When Mg (P63/mmc) is measured, the mean surface energy is 0.79 J/m². Calculations on magnesium [Fd-3m] with r²SCAN+rVV10 yield a surface energy weighted by Wulff facet area fractions of 0.70 J/m^2, an equilibrium morphology flatness of 1, an elongation of the Wulff shape of 1, a degree of sphericity of the equilibrium crystal habit of 0.95 and a formation energy of a 5 nm nanoparticle of 0.207 eV per atom. Calculations on monoclinic AlGaO3 with r2SCAN (remark: with most of the surface rearranged) yield a surface energy weighted by Wulff facet area fractions of 1.03 J/m^2, a largest {hkl} Wulff area fraction of 49 %, an equilibrium morphology flatness of 1.29, an elongation of the Wulff shape of 1.14, a degree of sphericity of the equilibrium crystal habit of 0.82 and a formation energy of a 5 nm nanoparticle of -2.603 eV per atom. With r2SCAN, we obtain for Hf3Ta3Sn2C4 [P-3m1] a surface energy weighted by Wulff facet area fractions of 1.76 J/m^2, an equilibrium morphology flatness of 1.03, an elongation of the Wulff shape of 1, a degree of sphericity of the equilibrium crystal habit of 0.92 and a formation energy of a 5 nm nanoparticle of -0.503 eV per atom. Calculations on Cu2Te2Tl [I4/mmm] with r²SCAN+rVV10 yield a surface energy weighted by Wulff facet area fractions of 0.38 J/m^2, an equilibrium morphology flatness of 1.35, an elongation of the Wulff shape of 1, a degree of sphericity of the equilibrium crystal habit of 0.89 and a formation energy of a 5 nm nanoparticle of -0.105 eV per atom. Calculations on PSi5Zn [P-3m1] with r²SCAN+rVV10 yield a surface energy weighted by Wulff facet area fractions of 0.71 J/m^2, a largest {hkl} Wulff area fraction of 68 %, an equilibrium morphology flatness of 3.82, an elongation of the Wulff shape of 1, a degree of sphericity of the equilibrium crystal habit of 0.68 and a formation energy of a 5 nm nanoparticle of 0.082 eV per atom. Calculations on lead sulfide [P-6m2] with rev-vdW-DF2 yield a surface energy weighted by Wulff facet area fractions of 0.44 J/m^2, an equilibrium morphology flatness of 1, an elongation of the Wulff shape of 1.08, a degree of sphericity of the equilibrium crystal habit of 0.97 and a formation energy of a 5 nm nanoparticle of -0.461 eV per atom. With r2SCAN, we obtain for CuO3Ta [C2/m] a surface energy weighted by Wulff facet area fractions of 0.77 J/m^2, a largest {hkl} Wulff area fraction of 35 %, an equilibrium morphology flatness of 1.01, an elongation of the Wulff shape of 1.12, a degree of sphericity of the equilibrium crystal habit of 0.91 and a formation energy of a 5 nm nanoparticle of -2.188 eV per atom. As measured, Fe2O3 (R-3c) has a mean surface energy of 1.357 J/m². Calculations on ferric oxide [C2/m] with r²SCAN+U (remark: with most of the surface rearranged) yield a surface energy weighted by Wulff facet area fractions of 0.83 J/m^2, a largest {hkl} Wulff area fraction of 53 %, an equilibrium morphology flatness of 1.56, an elongation of the Wulff shape of 1.06, a degree of sphericity of the equilibrium crystal habit of 0.80 and a formation energy of a 5 nm nanoparticle of -1.571 eV per atom.